First-principles data

| Crystal | Symmetry | Case | experimental value | Theory | Calculated band gap Eg [eV] |
|---|---|---|---|---|---|
| In5AlCa | P4/mmm | - | - | vdW-DF | 0.0 |
| CuAu-type IrNb | - | - | IrNb (phase not stated): band gap = 0 eV (a metal, no gap) | WC | 0.0 |
| Be4Zn3CdSe8 | P1 | - | - | HSE | 3.4 |
| Sc2CdSe4 | P-42m | - | - | HSE | 2.7 |
| ZnSiN2 | I-42d | - | - | HSE | 4.6 |
| HgSe | Pnma | - | HgSe (F-43m): band gap = 0.0 eV (zero-gap material) | r²SCAN+D4 | 0.4 |
| AlNaFr2F6 | Fm-3m | - | - | HSE | 8.1 |
| zinc-blende AlN | - | - | band gap = 5.4 eV (zincblende, indirect) | r²SCAN | 3.9 |
| MgZnHg4Se4Te2 | Cm | at 4 GPa | - | TASK | 1.0 |
| InPd | Pm-3m | +1.6% uniaxial strain along [110] | unstrained InPd (B2, Pm-3m): band gap = 0 eV (a metal, no gap) | GGA-PBEsol | 0.0 |
| Ni2W | Cmcm | - | - | HSE | 0.0 |
| MgZnCaBa | F-43m | - | - | r²SCAN | 0.0 |
| Au6Zn2Cu | P-1 | - | - | r²SCAN | 0.0 |
| SnTiSiGeO7 | P1 | on the lattice of SnHfSiGeO7 | - | TASK | 2.2 |
| ZnN2F2 | C2/m | - | - | r²SCANh | 6.6 |
| PdCsO6Br | P312 | - | - | HSE | 3.3 |